Calculated properties

tetragonal rutile tin(IV) oxide, gallium dopant on a tin site, charge 0, spin 1/2, about C2v symmetry, nucleus: Sn with 6 O at 2.05 to 2.08 Å, 4.19 Å from the atom with the most spin, mean of 4 alike; DFT-HSE06 (remark: the isotropic part lacks core polarization); principal ¹¹⁹Sn hyperfine value (smallest in size) 7.70 MHz; principal ¹¹⁹Sn hyperfine value (middle in size) 8.70 MHz; principal ¹¹⁹Sn hyperfine value (largest in size) 9.06 MHz